Relaxed structures from a DFT study of one impact of a neutral 50 eV Ar atom on a rearranged form of bare β-Si3N4(0001); incident along the normal, on a line that passes 0.67 Å from N 0.5 Å below the top and 1.64 Å from Si 0.9 Å below the top

They can include metastable forms, forms that only their symmetry keeps from distorting, and reference structures, such as a clean host or a free molecule. Many lattices were held, and may come from another functional. Learned potentials proposed many of the starting structures, and made any amorphous part.

A slab after an impact (18 H, 60 N and 45 Si atoms), relaxed in r2SCAN with the first 60 atoms held:
123
Lattice="-6.5791 11.3953 0 -13.1581 0 0 0 0 21.5" pbc="T T F"
H -2.251 0.976 2
H -6.299 1.361 2
H -11.187 1.461 2
H -8.83 4.775 2
H -12.878 5.159 2
H -4.608 5.26 2
H -15.409 8.573 2
H -6.299 8.957 2
H -11.187 9.058 2
H -8.612 1.866 2.36
H -13.816 2.727 2.36
H -3.89 3.005 2.359
H -15.191 5.664 2.36
H -7.236 6.525 2.36
H -10.469 6.803 2.359
H -8.612 9.463 2.36
H -13.816 10.323 2.36
H -17.048 10.602 2.359
N -4.386 0 3.197
Si -2.672 0.212 3.197
Si -5.427 1.379 3.197
Si -11.638 2.207 3.197
N -13.362 2.392 3.197
N -8.549 2.426 3.197
N -4.406 2.779 3.197
N -10.965 3.798 3.197
Si -9.251 4.011 3.197
Si -12.006 5.177 3.197
Si -5.059 6.006 3.197
N -15.128 6.225 3.197
N -6.782 6.191 3.197
N -10.985 6.577 3.197
N -4.386 7.597 3.197
Si -15.83 7.809 3.197
Si -5.427 8.975 3.197
Si -11.638 9.804 3.197
N -13.362 9.989 3.197
N -8.549 10.023 3.197
N -17.564 10.375 3.197
N -8.772 0 4.649
N -2.173 1.02 4.649
N -11.188 1.372 4.649
N -6.376 1.406 4.649
Si -8.099 1.591 4.649
Si -14.31 2.42 4.649
Si -3.908 3.586 4.649
N -2.193 3.799 4.649
N -8.752 4.818 4.649
N -12.955 5.205 4.649
N -4.609 5.171 4.649
Si -14.678 5.389 4.649
Si -7.731 6.218 4.649
Si -10.487 7.384 4.649
N -8.772 7.597 4.649
N -15.331 8.617 4.649
N -11.188 8.969 4.649
N -6.376 9.003 4.649
Si -8.099 9.188 4.649
Si -14.31 10.017 4.649
Si -17.066 11.183 4.649
N -4.396 2.61 5.945
Si -5.367 1.2 6.028
N -10.965 3.725 6.011
Si -9.272 3.976 6.042
Si -2.505 0.117 6.125
Si -11.748 2.213 6.124
N -8.432 2.454 6.13
N -13.503 2.553 6.145
Si -11.923 5.139 6.057
Si -5.132 5.986 6.13
N -6.829 6.248 6.113
N -10.97 6.579 6.091
N -4.357 7.532 6.12
Si -15.816 7.803 6.084
Si -5.382 8.944 6.106
Si -11.661 9.774 6.128
N -13.347 10.155 6.089
N -17.544 10.39 6.1
N -14.997 6.223 6.191
N -8.391 9.953 6.169
N -10.817 11.289 6.181
N -3.614 2.647 7.142
Si -1.74 2.596 7.281
N -9.026 5.028 7.325
N -15.487 8.919 7.307
N -11.301 1.362 7.522
Si -7.839 6.254 7.538
N -11.526 8.809 7.52
Si -16.952 11.301 7.504
N -1.809 0.894 7.572
N -6.103 1.326 7.588
Si -7.795 1.772 7.631
N -12.669 4.99 7.628
N -4.99 5.077 7.582
Si -10.467 7.457 7.567
Si -14.305 10.153 7.561
Si -14.296 5.596 7.728
N -8.767 7.68 7.694
N -6.172 8.826 7.691
N -8.657 0.225 7.75
Si -7.923 9.206 7.758
N -15.181 4.143 8.194
Si -3.783 4.06 8.171
Si -4.791 1.743 8.685
Si -6.25 4.26 8.728
Si -12.699 8.056 8.652
N -7.667 3.075 8.759
N -14.159 6.938 8.776
Si -2.535 0.039 8.914
Si -8.809 4.382 8.916
Si -11.458 5.235 8.867
Si -15.293 8.263 8.906
Si -18.029 9.077 8.858
N -17.804 10.749 8.937
Si -12.198 0.851 8.967
N -11.372 6.919 9.008
N -7.336 5.543 9.07
N -13.777 9.371 9.051
N -8.345 10.032 9.13
N -4.9 3.349 9.347
N -3.891 0.683 9.528
N -16.867 8.111 9.486
N -10.353 4.267 9.563
